Calculated properties

formula	symmetry	system	method	defect formation enthalpy ΔHf [eV]
GeSi2N4	Pm	neutral point defect Va(Ge) (site 2 of 2), 28-atom supercell, elemental reference states	LDA	9.69